{"compound": "Ni6Si2B", "space_group": "P-62m, hexagonal", "method": "r2SCAN", "magnetization M [μB/atom]": 0.0}
{"compound": "Li3Ti8Co3Ni6Sn8", "space_group": "R3m, rhombohedral", "system": "temperature: 600, bands: hse06, doping: 21", "method": "Boltzmann transport at a constant relaxation time (r²SCAN's bands fitted to HSE06's, with spin-orbit coupling)", "S (p-type, 10²¹ cm⁻³, 600 K, constant τ) [μV K⁻¹]": 135, "conductivity mass for p-type doping of 10²¹ cm⁻³ at 600 K [m_0]": 4.67, "hole complexity factor at 600 K and p = 10²¹ cm⁻³": 0.4, "(S²σ)_max for hole doping (CRTA, τ = 10 fs, T = 600 K) [μW/(cm K²)]": 13.1, "peak thermoelectric power factor (PF) for holes along the most favourable axis at 600 K with a constant relaxation time of 10 fs [μW/(cm K²)]": 13.1, "p-type power factor anisotropy at 600 K (best-axis peak over worst-axis value at the same doping)": 1.0}
{"compound": "silver cyanate", "space_group": "P2_1/m, monoclinic", "method": "rev-vdW-DF2", "calculated density [g/cm³]": 4.07, "formation energy with respect to competing phases [meV atom⁻¹]": 258, "measured": "density 4 g/cm³ (cyanate)"}
{"compound": "Hf3Ge", "space_group": "P42/n", "system": "(130) surface", "method": "r2SCAN", "E_surf [J m⁻²]": 2.0}
{"compound": "GaAlP2", "space_group": "P3m1", "system": "temperature: 300, grain: 20", "method": "Boltzmann equation in r²SCAN", "r2SCAN BTE lattice thermal conductivity at 300 K, averaged over x, y and z [W m⁻¹ K⁻¹]": 55.48, "lattice contribution to the thermal conductivity along the least conducting axis at 300 K, calculated by solving the BTE with the r²SCAN functional [W m⁻¹ K⁻¹]": 44.61, "r2SCAN Boltzmann-transport lattice thermal conductivity anisotropy (highest/lowest direction) at 300 K": 1.37, "mean phonon Γ/ω at 300 K (r2SCAN BTE) [%]": 0.50, "coherence fraction κC/(κP + κC) at 300 K from r2SCAN BTE calculations [%]": 0.07, "isotropically averaged lattice contribution to the thermal conductivity for a crystallite size of 20 nm at 300 K (DFT, r2SCAN) [W m⁻¹ K⁻¹]": 7.5}
{"compound": "HfO2", "space_group": "Pbcn", "method": "r²SCAN, Reuss's bound at 300 K", "r2SCAN Reuss-averaged bulk modulus at 300 K [GPa]": 188.7, "measured": "HfO2 (PbCl2 type, Pnma): bulk modulus 340 GPa"}
{"compound": "YTcB2", "space_group": "Pnma, orthorhombic", "method": "r2SCAN", "magnetization M [μB/atom]": 0.0}
{"compound": "DyLuNi3P3O", "space_group": "P4/nmm, tetragonal", "method": "r2SCAN", "remark": "4f moments left out", "magnetization M [μB/atom]": 0.0}
{"compound": "Nb3VO5", "space_group": "P2_1/m, monoclinic", "method": "r²SCAN+U", "largest atom-resolved magnetic moment [μB]": 2.06, "magnetization [T]": 0.00, "spin polarization ratio at the Fermi energy (absolute value) [%]": 0.00, "energetic preference for ferromagnetism over the lowest-lying alternative ordering [meV per magnetic atom]": -138}
{"compound": "MgNi", "space_group": "P4/mmm, tetragonal", "method": "r2SCAN", "phonon-limited resistivity at 300 K along the most conductive direction (r2SCAN) [μΩ·cm]": 3.07, "ratio of the largest to the smallest principal resistivity calculated with r2SCAN": 1.72, "r2SCAN electron-phonon resistivity at 77 K in the Ziman approximation [μΩ·cm]": 0.72, "temperature coefficient of the phonon-limited resistivity at 300 K in r2SCAN [% per K]": 0.362, "electron transport lifetime τtr at 300 K (Drude model, r2SCAN) [fs]": 33.9, "unscreened plasma frequency ωp from the r²SCAN functional [eV]": 5.82}
{"compound": "cuspidine-type Gd4Ga2O9", "system": "(001) facet", "method": "r2SCAN", "E_surf [J m⁻²]": 1.1}
{"compound": "NiPtO3", "space_group": "R3c, rhombohedral", "system": "temperature: 300", "method": "Boltzmann equation in r²SCAN+U", "remark": "without scattering by spins", "mean phonon thermal conductivity κph at 300 K calculated using r2SCAN with a Hubbard U correction [W m⁻¹ K⁻¹]": 43.5, "lattice thermal conductivity along the least conductive direction at 300 K (BTE, r2SCAN+U) [W m⁻¹ K⁻¹]": 41.21, "lattice thermal conductivity anisotropy κ_max/κ_min at 300 K (r2SCAN+U, BTE)": 1.16}
{"compound": "Ti4RuOs3", "space_group": "R-3m, rhombohedral", "method": "r2SCAN", "magnetization M [μB/atom]": 0.0}
{"compound": "Sc6IrO12", "space_group": "R-3, rhombohedral", "method": "r2SCAN", "shear modulus μ [GPa]": 77, "elastic modulus (E) [GPa]": 201}
{"compound": "wurtzite-stannite CZTS", "method": "r2SCAN", "e-ph coupling parameter for 0.05 doped holes per atom using the r²SCAN functional": 0.10, "r2SCAN logarithmically averaged phonon energy ħω_log at a doping of 0.05 holes per atom [meV]": 13.9, "superconducting critical temperature Tc at a hole doping of 0.05 per atom (anisotropic theory, r2SCAN) [K]": 0.0, "r2SCAN superconducting transition temperature at a doping of 0.05 holes per atom [K]": 0.0}
{"compound": "ordered Ga0.5Al0.5F3", "space_group": "R-3, rhombohedral", "system": "(10-10) facet", "method": "r2SCAN", "E_surf [J m⁻²]": 1.0}